Relaxed structures from a DFT study of Ca on Ga's site at the threading edge (a-type) dislocation in GaN (P63mc)

They can include metastable forms and reference structures, such as a clean host or a free molecule. Learned potentials proposed many of the starting structures, and made any amorphous part.

The defect in the dipole's cell (CaGa339N340, charge -1), relaxed in r2SCAN:
680
Lattice="27.1075 0 -0.0001 1.6682 27.6389 -0.0003 0 0 10.3674" pbc="T T T"
Ga 19.483 0.196 0
Ga 22.837 0.234 0
Ga 16.125 0.288 0.001
Ga 26.232 0.382 0
Ga 12.73 0.494 0.001
Ga 2.528 0.566 0.001
Ga 9.319 0.672 -0.001
Ga 7.634 3.456 -0.001
Ga 23.859 19.73 0
Ga 18.47 19.753 0.003
Ga 26.858 19.942 0.001
Ga 15.475 19.967 0.005
Ga 2.84 20.09 0.002
Ga 21.127 22.328 0.04
Ga 24.712 22.531 0.002
Ga 17.574 22.568 0.004
Ga 19.44 25.136 0.005
Ga 22.844 25.11 0.005
Ga 16.018 25.347 0.002
Ga 26.273 25.283 0.001
Ga 2.568 25.46 -0.001
Ga 5.923 25.618 0.001
Ga 12.648 25.563 0.002
Ga 21.172 19.185 0.128
N 18.026 8.426 1.947
N 21.158 8.381 1.946
N 24.295 8.431 1.946
N 14.931 8.559 1.946
N 27.401 8.572 1.944
N 3.315 8.793 1.935
N 11.913 8.771 1.938
N 6.133 9.189 1.887
N 9.094 9.167 1.89
N 19.626 11.174 1.938
N 22.693 11.173 1.937
N 16.587 11.305 1.939
N 25.737 11.303 1.938
N 1.623 11.533 1.937
N 13.599 11.522 1.939
N 4.557 11.821 1.922
N 10.666 11.808 1.923
N 7.616 11.932 1.917
N 21.159 13.918 1.927
N 18.146 14.032 1.931
N 24.176 14.02 1.93
N 15.178 14.284 1.938
N 27.146 14.28 1.937
N 3.017 14.52 1.933
N 12.204 14.508 1.937
N 6.067 14.645 1.934
N 9.157 14.647 1.929
N 19.677 16.715 1.915
N 22.645 16.696 1.912
N 16.756 17.039 1.937
N 25.565 17.02 1.935
N 1.451 17.244 1.939
N 13.764 17.251 1.935
N 4.507 17.381 1.934
N 7.606 17.426 1.94
N 10.715 17.383 1.941
N 21.171 19.48 1.92
N 18.427 19.78 1.933
N 23.897 19.756 1.928
N 15.436 19.979 1.945
N 26.885 19.952 1.939
N 2.868 20.09 1.946
N 12.341 20.104 1.944
N 6.023 20.163 1.944
N 19.484 0.174 1.967
N 22.834 0.207 1.966
N 16.13 0.261 1.968
N 26.229 0.348 1.963
N 2.528 0.526 1.965
N 12.732 0.457 1.968
N 9.32 0.649 1.971
N 5.939 0.675 1.97
N 17.843 2.92 1.962
N 21.154 2.892 1.961
N 14.505 3.037 1.964
N 24.481 2.95 1.96
N 0.744 3.087 1.962
N 11.101 3.234 1.969
N 4.165 3.273 1.967
N 7.635 3.445 1.982
N 19.529 5.626 1.956
N 22.786 5.633 1.955
N 16.268 5.697 1.958
N 26.065 5.718 1.957
N 12.965 5.846 1.963
N 2.284 5.875 1.961
N 5.702 6.147 1.972
N 9.561 6.116 1.974
N 21.135 22.318 2
N 17.573 22.543 1.968
N 24.716 22.505 1.966
N 28.109 22.701 1.956
N 4.32 22.838 1.952
N 14.198 22.752 1.956
N 7.612 22.905 1.953
N 10.894 22.877 1.956
N 19.445 25.114 1.976
N 22.843 25.088 1.975
N 16.023 25.319 1.967
N 26.271 25.251 1.965
N 2.565 25.43 1.961
N 12.639 25.52 1.967
N 5.931 25.576 1.964
N 9.282 25.605 1.958
N 9.192 20.177 2.17
Ga 19.492 2.023 2.592
Ga 16.152 2.109 2.592
Ga 22.826 2.053 2.591
Ga 26.195 2.183 2.592
Ga 12.766 2.299 2.595
Ga 2.491 2.361 2.595
Ga 5.926 2.53 2.598
Ga 9.337 2.505 2.598
Ga 21.158 4.733 2.59
Ga 17.881 4.761 2.591
Ga 24.444 4.789 2.59
Ga 0.659 4.92 2.591
Ga 14.581 4.876 2.592
Ga 4.055 5.109 2.595
Ga 11.206 5.073 2.597
Ga 7.645 5.309 2.635
Ga 16.432 7.536 2.593
Ga 19.577 7.465 2.592
Ga 22.742 7.471 2.591
Ga 25.897 7.553 2.591
Ga 1.899 7.697 2.592
Ga 13.332 7.674 2.594
Ga 4.909 7.907 2.592
Ga 10.319 7.884 2.594
Ga 21.159 10.213 2.591
Ga 18.068 10.261 2.592
Ga 24.253 10.264 2.591
Ga 15.021 10.401 2.592
Ga 27.308 10.411 2.59
Ga 3.193 10.634 2.587
Ga 12.03 10.618 2.587
Ga 6.112 10.98 2.586
Ga 9.113 10.964 2.587
Ga 19.622 12.996 2.588
Ga 22.694 12.994 2.588
Ga 16.589 13.14 2.588
Ga 25.734 13.135 2.588
Ga 1.606 13.379 2.586
Ga 13.615 13.371 2.588
Ga 4.576 13.635 2.589
Ga 10.643 13.627 2.588
Ga 7.615 13.737 2.587
Ga 21.156 15.722 2.582
Ga 24.193 15.836 2.583
Ga 18.127 15.852 2.584
Ga 15.186 16.134 2.585
Ga 27.136 16.125 2.586
Ga 12.199 16.347 2.584
Ga 3.022 16.352 2.587
Ga 6.072 16.473 2.583
Ga 9.15 16.478 2.576
Ga 19.714 18.524 2.569
Ga 22.611 18.499 2.567
Ga 16.857 18.886 2.591
Ga 25.462 18.863 2.588
Ga 1.368 19.079 2.59
Ga 13.843 19.092 2.584
Ga 4.471 19.213 2.582
Ga 10.747 19.219 2.625
Ga 7.611 19.26 2.625
Ga 19.217 21.498 2.579
Ga 23.062 21.461 2.576
Ga 15.805 21.785 2.582
Ga 26.489 21.752 2.579
Ga 2.706 21.913 2.584
Ga 12.501 21.933 2.572
Ga 5.988 21.995 2.572
Ga 9.243 22.009 2.628
Ga 21.139 24.184 2.59
Ga 24.601 24.334 2.588
Ga 17.681 24.376 2.589
Ga 28.019 24.526 2.588
Ga 14.278 24.582 2.589
Ga 4.284 24.667 2.588
Ga 7.614 24.736 2.584
Ga 10.937 24.708 2.585
Ga 22.83 26.947 2.591
Ga 19.46 26.974 2.591
Ga 26.231 27.088 2.591
Ga 16.058 27.161 2.592
Ga 2.531 27.261 2.592
Ga 5.928 27.413 2.594
Ga 9.291 27.445 2.591
Ga 12.658 27.36 2.594
Ga 7.607 8.452 2.718
N 21.159 4.748 4.548
N 17.884 4.776 4.549
N 24.442 4.808 4.547
N 0.652 4.943 4.549
N 16.44 7.531 4.538
N 19.58 7.465 4.539
N 22.74 7.473 4.538
N 25.889 7.551 4.536
N 1.878 7.687 4.53
N 13.351 7.66 4.534
N 4.872 7.881 4.52
N 10.352 7.857 4.524
N 7.604 8.154 4.51
N 18.064 10.248 4.533
N 21.159 10.205 4.532
N 24.257 10.253 4.532
N 15.015 10.38 4.532
N 27.314 10.392 4.53
N 3.2 10.613 4.526
N 12.021 10.594 4.529
N 6.125 10.935 4.503
N 9.097 10.917 4.506
N 19.616 12.979 4.525
N 22.7 12.978 4.524
N 16.574 13.114 4.527
N 25.75 13.112 4.526
N 13.602 13.344 4.53
N 1.619 13.354 4.528
N 4.588 13.609 4.521
N 10.63 13.598 4.522
N 7.612 13.712 4.517
N 21.156 15.696 4.51
N 18.109 15.821 4.516
N 24.211 15.807 4.514
N 15.18 16.107 4.53
N 27.143 16.101 4.529
N 3.028 16.331 4.529
N 12.196 16.32 4.525
N 6.068 16.453 4.522
N 9.146 16.452 4.516
N 22.639 18.443 4.479
N 19.682 18.465 4.483
N 25.451 18.84 4.527
N 16.869 18.861 4.531
N 1.36 19.064 4.536
N 13.857 19.073 4.532
N 4.461 19.204 4.531
N 2.697 21.925 4.548
N 12.518 21.947 4.537
N 5.977 22.012 4.533
N 10.939 24.739 4.548
N 7.613 24.767 4.546
N 19.492 2.045 4.556
N 16.151 2.134 4.557
N 22.828 2.078 4.554
N 26.195 2.216 4.553
N 12.763 2.331 4.56
N 2.491 2.397 4.558
N 9.334 2.533 4.569
N 5.927 2.559 4.568
N 14.587 4.894 4.552
N 4.048 5.136 4.558
N 11.21 5.099 4.561
N 7.64 5.322 4.593
N 7.593 19.245 4.582
N 10.767 19.2 4.582
N 19.22 21.52 4.566
N 23.066 21.489 4.563
N 15.818 21.794 4.555
N 26.479 21.764 4.552
N 9.245 22.043 4.594
N 21.139 24.196 4.572
N 17.681 24.408 4.56
N 24.6 24.369 4.558
N 14.281 24.611 4.555
N 28.016 24.558 4.553
N 4.282 24.696 4.552
N 19.459 26.998 4.562
N 22.83 26.971 4.561
N 26.232 27.123 4.555
N 16.055 27.194 4.559
N 2.532 27.299 4.555
N 5.93 27.446 4.558
N 12.654 27.393 4.56
N 9.291 27.476 4.559
Ga 19.482 0.195 5.184
Ga 22.838 0.233 5.183
Ga 16.123 0.286 5.184
Ga 26.234 0.38 5.183
Ga 12.723 0.484 5.185
Ga 2.535 0.556 5.184
Ga 5.941 0.694 5.184
Ga 9.316 0.668 5.184
Ga 17.842 2.939 5.182
Ga 21.155 2.911 5.182
Ga 24.483 2.974 5.181
Ga 0.747 3.116 5.181
Ga 14.501 3.06 5.182
Ga 4.168 3.306 5.181
Ga 11.097 3.265 5.182
Ga 7.634 3.455 5.183
Ga 19.53 5.635 5.18
Ga 22.786 5.643 5.179
Ga 16.271 5.705 5.178
Ga 26.062 5.729 5.177
Ga 2.279 5.888 5.172
Ga 12.97 5.856 5.174
Ga 9.557 6.141 5.171
Ga 5.706 6.177 5.169
Ga 18.026 8.419 5.182
Ga 21.159 8.377 5.181
Ga 24.296 8.425 5.181
Ga 14.934 8.546 5.182
Ga 27.398 8.559 5.18
Ga 3.308 8.774 5.179
Ga 11.92 8.751 5.181
Ga 6.162 9.136 5.158
Ga 9.061 9.112 5.16
Ga 19.621 11.161 5.182
Ga 22.697 11.16 5.182
Ga 16.575 11.287 5.182
Ga 25.749 11.287 5.181
Ga 1.634 11.514 5.178
Ga 13.586 11.502 5.179
Ga 4.578 11.797 5.174
Ga 10.645 11.784 5.175
Ga 7.616 11.913 5.173
Ga 21.158 13.897 5.181
Ga 18.128 14.008 5.181
Ga 24.192 13.998 5.181
Ga 15.159 14.264 5.179
Ga 27.164 14.259 5.178
Ga 3.036 14.502 5.179
Ga 12.184 14.494 5.178
Ga 6.075 14.639 5.177
Ga 9.149 14.64 5.178
Ga 19.66 16.671 5.18
Ga 22.659 16.655 5.178
Ga 16.743 17.018 5.18
Ga 25.576 17.001 5.178
Ga 1.462 17.227 5.182
Ga 13.75 17.236 5.183
Ga 4.519 17.374 5.182
Ga 7.61 17.408 5.179
Ga 10.705 17.361 5.18
Ga 23.861 19.729 5.183
Ga 18.457 19.752 5.186
Ga 26.868 19.941 5.184
Ga 15.446 19.963 5.184
Ga 2.869 20.086 5.181
Ga 12.356 20.106 5.183
Ga 6.014 20.172 5.18
Ga 9.195 20.175 5.191
Ga 21.127 22.327 5.224
Ga 24.713 22.529 5.186
Ga 17.57 22.565 5.188
Ga 28.108 22.721 5.181
Ga 14.194 22.765 5.181
Ga 4.326 22.852 5.18
Ga 7.601 22.921 5.18
Ga 10.907 22.892 5.18
Ga 19.439 25.135 5.189
Ga 22.845 25.109 5.188
Ga 16.014 25.345 5.186
Ga 26.275 25.282 5.185
Ga 2.572 25.458 5.183
Ga 12.628 25.538 5.183
Ga 5.941 25.594 5.182
Ga 9.282 25.619 5.184
Ga 21.167 19.186 5.309
N 22.834 0.207 7.149
N 26.228 0.349 7.147
N 2.527 0.527 7.147
N 17.844 2.92 7.145
N 21.154 2.892 7.144
N 14.505 3.037 7.147
N 24.48 2.951 7.144
N 0.744 3.087 7.145
N 19.529 5.626 7.139
N 22.786 5.633 7.139
N 16.268 5.698 7.142
N 26.065 5.718 7.14
N 12.965 5.846 7.147
N 2.284 5.875 7.144
N 18.026 8.426 7.13
N 21.158 8.381 7.13
N 24.295 8.431 7.129
N 14.931 8.559 7.129
N 27.401 8.572 7.128
N 3.315 8.793 7.118
N 11.913 8.771 7.122
N 6.132 9.188 7.07
N 9.094 9.167 7.074
N 19.626 11.174 7.122
N 22.693 11.173 7.121
N 16.587 11.305 7.123
N 25.737 11.303 7.122
N 1.622 11.533 7.12
N 13.599 11.521 7.122
N 4.556 11.82 7.104
N 10.667 11.807 7.107
N 7.615 11.931 7.101
N 21.159 13.918 7.11
N 18.146 14.032 7.115
N 24.176 14.02 7.113
N 15.178 14.284 7.122
N 27.146 14.28 7.12
N 3.016 14.521 7.117
N 12.205 14.509 7.115
N 6.065 14.645 7.112
N 9.157 14.644 7.115
N 19.677 16.715 7.098
N 22.645 16.697 7.096
N 16.756 17.039 7.121
N 25.565 17.02 7.118
N 1.451 17.244 7.122
N 13.761 17.254 7.126
N 4.511 17.383 7.124
N 7.61 17.398 7.105
N 10.71 17.356 7.106
N 21.171 19.481 7.101
N 18.428 19.78 7.116
N 23.897 19.756 7.112
N 15.436 19.978 7.123
N 26.884 19.952 7.121
N 2.868 20.089 7.124
N 12.362 20.119 7.115
N 6.001 20.179 7.113
N 24.716 22.505 7.149
N 28.107 22.701 7.14
N 4.317 22.84 7.138
N 14.201 22.753 7.142
N 7.583 22.916 7.121
N 10.923 22.888 7.122
N 26.27 25.251 7.148
N 2.564 25.431 7.144
N 12.639 25.522 7.145
N 5.931 25.578 7.143
N 9.282 25.602 7.149
N 19.484 0.174 7.151
N 16.131 0.262 7.151
N 12.733 0.457 7.15
N 9.319 0.649 7.155
N 5.939 0.675 7.154
N 11.101 3.234 7.153
N 4.165 3.273 7.151
N 7.635 3.446 7.165
N 5.701 6.147 7.156
N 9.561 6.116 7.158
N 9.192 20.18 7.174
N 21.136 22.318 7.183
N 17.575 22.544 7.152
N 19.446 25.114 7.159
N 22.843 25.088 7.158
N 16.024 25.32 7.151
Ga 22.611 18.5 7.75
Ga 7.573 19.235 7.75
Ga 9.244 22.065 7.745
Ga 19.492 2.023 7.775
Ga 16.152 2.11 7.776
Ga 22.826 2.053 7.775
Ga 26.195 2.184 7.776
Ga 12.766 2.3 7.779
Ga 2.49 2.362 7.778
Ga 5.926 2.531 7.782
Ga 9.337 2.506 7.782
Ga 21.158 4.733 7.774
Ga 17.881 4.762 7.775
Ga 24.444 4.789 7.774
Ga 0.658 4.92 7.774
Ga 14.582 4.876 7.775
Ga 4.054 5.109 7.779
Ga 11.206 5.073 7.78
Ga 7.645 5.309 7.819
Ga 16.432 7.536 7.776
Ga 19.577 7.465 7.775
Ga 22.742 7.471 7.775
Ga 25.897 7.553 7.775
Ga 1.899 7.697 7.776
Ga 13.332 7.673 7.777
Ga 4.909 7.907 7.775
Ga 10.319 7.884 7.777
Ga 21.159 10.213 7.775
Ga 18.068 10.261 7.776
Ga 24.253 10.264 7.775
Ga 15.022 10.401 7.775
Ga 27.308 10.411 7.774
Ga 3.193 10.634 7.77
Ga 12.03 10.617 7.771
Ga 6.111 10.979 7.769
Ga 9.113 10.964 7.77
Ga 19.622 12.996 7.772
Ga 22.694 12.994 7.772
Ga 16.589 13.14 7.772
Ga 25.734 13.135 7.771
Ga 1.605 13.379 7.77
Ga 13.615 13.37 7.769
Ga 4.576 13.634 7.771
Ga 10.645 13.626 7.771
Ga 7.612 13.736 7.77
Ga 21.156 15.722 7.766
Ga 24.192 15.837 7.767
Ga 18.127 15.853 7.768
Ga 15.186 16.134 7.771
Ga 27.136 16.125 7.77
Ga 12.198 16.343 7.778
Ga 3.022 16.352 7.772
Ga 6.072 16.469 7.778
Ga 9.15 16.472 7.775
Ga 19.715 18.524 7.753
Ga 16.858 18.887 7.774
Ga 25.461 18.863 7.771
Ga 1.367 19.08 7.772
Ga 13.846 19.095 7.781
Ga 4.467 19.217 7.778
Ga 10.782 19.193 7.752
Ga 19.219 21.498 7.761
Ga 23.062 21.461 7.759
Ga 15.808 21.784 7.764
Ga 26.488 21.752 7.762
Ga 2.704 21.912 7.767
Ga 12.506 21.936 7.771
Ga 5.983 21.998 7.771
Ga 21.139 24.185 7.774
Ga 24.6 24.334 7.771
Ga 17.682 24.377 7.772
Ga 28.018 24.526 7.771
Ga 14.279 24.585 7.772
Ga 4.283 24.67 7.771
Ga 7.608 24.739 7.779
Ga 10.943 24.711 7.78
Ga 22.83 26.947 7.775
Ga 19.46 26.974 7.775
Ga 26.23 27.088 7.774
Ga 16.059 27.162 7.776
Ga 2.531 27.262 7.775
Ga 5.926 27.414 7.776
Ga 9.291 27.446 7.777
Ga 12.66 27.362 7.777
Ga 7.607 8.452 7.901
N 7.384 19.115 9.629
N 10.964 19.068 9.633
N 9.253 22.333 9.628
N 19.493 2.045 9.739
N 16.152 2.135 9.74
N 22.827 2.078 9.737
N 26.194 2.217 9.737
N 12.768 2.338 9.743
N 2.487 2.404 9.741
N 21.159 4.748 9.731
N 17.885 4.776 9.733
N 24.441 4.808 9.731
N 0.65 4.945 9.732
N 14.589 4.896 9.735
N 4.047 5.137 9.742
N 11.211 5.1 9.744
N 16.441 7.53 9.721
N 19.58 7.465 9.722
N 22.74 7.473 9.722
N 25.888 7.552 9.719
N 1.877 7.686 9.714
N 13.351 7.66 9.717
N 4.872 7.88 9.704
N 10.353 7.855 9.707
N 7.604 8.151 9.693
N 18.065 10.247 9.716
N 21.159 10.204 9.716
N 24.257 10.253 9.715
N 15.018 10.376 9.716
N 27.312 10.391 9.714
N 3.197 10.609 9.709
N 12.022 10.591 9.712
N 6.124 10.931 9.687
N 9.097 10.912 9.689
N 19.617 12.978 9.708
N 22.7 12.977 9.708
N 16.577 13.113 9.711
N 25.748 13.112 9.709
N 13.61 13.331 9.713
N 1.616 13.352 9.712
N 4.579 13.594 9.703
N 10.63 13.59 9.705
N 7.611 13.703 9.7
N 21.157 15.695 9.694
N 18.114 15.82 9.7
N 24.21 15.806 9.697
N 15.19 16.104 9.713
N 27.139 16.1 9.712
N 3.017 16.326 9.712
N 12.218 16.277 9.715
N 6.042 16.406 9.713
N 9.145 16.449 9.716
N 22.641 18.441 9.662
N 19.692 18.464 9.665
N 25.446 18.84 9.71
N 16.89 18.861 9.714
N 1.341 19.063 9.718
N 13.913 19.073 9.724
N 4.405 19.204 9.722
N 19.225 21.522 9.75
N 23.064 21.489 9.747
N 15.826 21.798 9.738
N 26.476 21.765 9.736
N 2.69 21.929 9.731
N 12.515 21.948 9.737
N 5.982 22.012 9.734
N 17.685 24.41 9.744
N 24.599 24.369 9.742
N 14.287 24.616 9.739
N 28.013 24.56 9.736
N 4.276 24.701 9.735
N 7.581 24.824 9.737
N 10.973 24.796 9.738
N 19.46 26.999 9.746
N 22.83 26.972 9.745
N 26.231 27.124 9.739
N 16.058 27.197 9.743
N 2.53 27.301 9.739
N 12.666 27.413 9.743
N 5.919 27.466 9.741
N 9.291 27.489 9.742
N 9.335 2.538 9.752
N 5.926 2.563 9.752
N 7.64 5.323 9.777
N 21.139 24.196 9.756
Ga 6.163 9.133 10.342
Ga 9.06 9.109 10.344
Ca 9.188 20.209 10.303
Ga 5.939 0.699 10.366
Ga 17.843 2.939 10.366
Ga 21.155 2.911 10.365
Ga 24.482 2.974 10.364
Ga 0.744 3.119 10.365
Ga 14.504 3.063 10.366
Ga 4.166 3.308 10.364
Ga 11.098 3.266 10.365
Ga 19.531 5.635 10.363
Ga 22.786 5.644 10.363
Ga 16.272 5.706 10.362
Ga 26.061 5.73 10.36
Ga 2.278 5.887 10.355
Ga 12.971 5.856 10.357
Ga 9.557 6.141 10.354
Ga 5.706 6.177 10.353
Ga 18.027 8.419 10.365
Ga 21.159 8.377 10.365
Ga 24.295 8.425 10.364
Ga 14.935 8.544 10.366
Ga 27.398 8.559 10.364
Ga 11.92 8.749 10.364
Ga 3.307 8.771 10.362
Ga 19.621 11.161 10.366
Ga 22.697 11.16 10.365
Ga 16.576 11.286 10.365
Ga 25.748 11.286 10.364
Ga 1.633 11.512 10.361
Ga 13.589 11.496 10.363
Ga 4.574 11.788 10.358
Ga 10.644 11.778 10.358
Ga 7.617 11.907 10.356
Ga 21.158 13.897 10.365
Ga 18.129 14.008 10.365
Ga 24.192 13.997 10.364
Ga 15.161 14.262 10.361
Ga 27.162 14.259 10.361
Ga 3.033 14.499 10.361
Ga 12.192 14.472 10.365
Ga 6.065 14.613 10.365
Ga 9.149 14.634 10.359
Ga 19.663 16.671 10.363
Ga 22.66 16.655 10.362
Ga 16.748 17.019 10.363
Ga 25.573 17.001 10.362
Ga 1.457 17.227 10.365
Ga 13.756 17.233 10.357
Ga 10.737 17.346 10.356
Ga 4.512 17.37 10.357
Ga 7.575 17.392 10.354
Ga 5.985 20.144 10.353
Ga 12.382 20.078 10.355
Ga 28.105 22.724 10.365
Ga 14.196 22.767 10.363
Ga 4.326 22.853 10.361
Ga 10.901 22.943 10.353
Ga 7.613 22.972 10.351
Ga 9.283 25.629 10.357
